DFT results

Compound	Symmetry	Method	ΔHf [eV/atom]	measured
MgAl₂O₄ (magnesium aluminium oxide)	Pc, no. 7	r²SCAN	-3.14	MgAl2O4 (Fd-3m): formation enthalpy -2299.1 kJ/mol (298.15 K, oxide melt solution calorimetry)
Ti₄Mn₂Ge₅	Ibam, no. 72	r²SCAN	-0.54	-
Sr₆LaCuAl₄Os₄O₂₄	P1, no. 1	r2SCAN+U	-2.59	-
Ta₄V₁₃Cr₃B₁₆	I4/m, no. 87	r²SCAN	-0.73	-
Nb5N4	R-3m	r²SCAN	-1.09	-
Ga4Si	I-4	r²SCAN	0.28	-
YMnInO₅	Pbam, no. 55	r2SCAN+U	-2.58	-
TbTm₄OsTe₄	Cm, no. 8	r2SCAN+rVV10	-1.25	-
Mn₂Au₂O₅	P1̄, no. 2	r2SCAN+U	-1.23	-
Hf₃ZrCrFeAl₆	Pm, no. 6	r²SCAN	-0.45	-
Be₄Ge₅As₆Po	F4̄3m, no. 216	r²SCAN	-0.17	-
NbTeF₂	P1̄, no. 2	r2SCAN+rVV10	-2.14	-
GeWO₅	Cc, no. 9	r2SCAN+rVV10	-2.06	-
HfMoMn₄	F4̄3m, no. 216	PBEsol	-0.10	-
InCr2W2O3F9	R32	r2SCAN+U	-2.45	-
BiHg3SeS3Br	Pm	r2SCAN+rVV10	-0.32	-
TaMoCrC	P4/nmm	r²SCAN	-0.34	-
VMoAlGe₃	C2, no. 5	r²SCAN	-0.17	-
Ba₂Ru₃O₉	I23, no. 197	r²SCAN	-1.81	-
Zn₃HfS₅	Pmma, no. 51	r2SCAN+rVV10	-1.22	-
SmAgUO₅	P2₁/c, no. 14	r²SCAN	-2.90	-
Ag₂Zn₂SiO₅	P2₁/c, no. 14	r²SCAN	-1.56	-
V2FeIr	Cmcm	r²SCAN	-0.27	-
delafossite AgScO₂	R3̄m, no. 166	r²SCAN	-2.50	-